Simulation summary

At the DFT-r2SCAN level, tetragonal La3Ga4Cl in I4/mcm shows a unscreened plasma energy of free electrons of 2.60 eV, a least unscreened plasma energy over polarisations of 2.47 eV, a lowest plasmon of 8.46 eV, a sunlight absorbed by an opaque piece of 48 %, a daylight through a 10 nm film of 23 % and a width of hyperbolic range of 0.00 eV. At the DFT-r2SCAN level, orthorhombic La3Zn4Ga4 in Immm shows a unscreened plasma energy of free electrons of 3.21 eV, a least unscreened plasma energy over polarisations of 2.39 eV, a lowest plasmon of 12.93 eV, a sunlight absorbed by an opaque piece of 45 %, a daylight through a 10 nm film of 25 % and a width of hyperbolic range of 0.00 eV. At the DFT-r2SCAN level, orthorhombic LaSnGe in Cmcm shows a unscreened plasma energy of free electrons of 4.06 eV, a least unscreened plasma energy over polarisations of 1.47 eV, a lowest plasmon of 13.21 eV, a sunlight absorbed by an opaque piece of 46 %, a daylight through a 10 nm film of 32 % and a width of hyperbolic range of 0.00 eV. At the DFT-r2SCAN level, tetragonal Zr2MoPd in P4/mmm shows a unscreened plasma energy of free electrons of 4.34 eV, a least unscreened plasma energy over polarisations of 4.21 eV, a lowest plasmon of 11.52 eV, a sunlight absorbed by an opaque piece of 39 %, a daylight through a 10 nm film of 19 % and a width of hyperbolic range of 0.00 eV. According to DFT-r2SCAN, Ag7Zn2Ga3 in P2/m has a unscreened plasma energy of free electrons of 6.51 eV, a least unscreened plasma energy over polarisations of 6.19 eV, a lowest plasmon of 9.91 eV, a plasmonic quality −ε1/ε2 at 633 nm of 1.6, a sunlight absorbed by an opaque piece of 19 % and a daylight through a 10 nm film of 25 %. According to DFT-r2SCAN, tetragonal Ta4WRu3 in I4/mmm has a unscreened plasma energy of free electrons of 4.11 eV, a least unscreened plasma energy over polarisations of 3.20 eV, a lowest plasmon of 15.97 eV, a sunlight absorbed by an opaque piece of 41 %, a daylight through a 10 nm film of 12 % and a width of hyperbolic range of 0.00 eV. According to DFT-r2SCAN, tetragonal Ca5Au2Sn in I4/mcm has a unscreened plasma energy of free electrons of 2.03 eV, a lowest plasmon of 10.51 eV, a plasmonic quality −ε1/ε2 at 633 nm of 0.23, a sunlight absorbed by an opaque piece of 44 %, a daylight through a 10 nm film of 36 % and a width of hyperbolic range of 0.00 eV. At the DFT-r2SCAN level, monoclinic Ca4Cu2Zn3 in C2/m shows a unscreened plasma energy of free electrons of 3.91 eV, a least unscreened plasma energy over polarisations of 3.13 eV, a lowest plasmon of 10.48 eV, a plasmonic quality −ε1/ε2 at 633 nm of 1.4, a sunlight absorbed by an opaque piece of 28 % and a daylight through a 10 nm film of 45 %.